dimerized Si0.5Ge0.5(100)-(2×1) with all dimer atoms singly capped by hydrogen, etch step (*Ge)2(*SiH)Ge(OH) + H2O(g) → (*Ge)(*SiH)Ge(OH)2 + *GeH (H2O breaking the Ge-Ge back bond), simulation cell of 1.22 nm²
functional: r²SCAN+rVV10
remark: one random arrangement of the alloy
length of the new Ge-O bond in the product: 1.80 Å
length of the new Ge-H bond in the product: 1.53 Å

slab of Ge(111) whose top-layer atoms are each capped with one Cl, etch step (*Ge)3GeCl + H2O(g) → (*Ge)3Ge(OH) + HCl(g) (H2O replacing Cl), simulation cell of 1.25 nm²
functional: r²SCAN+rVV10
length of the new Ge-O bond in the product: 1.78 Å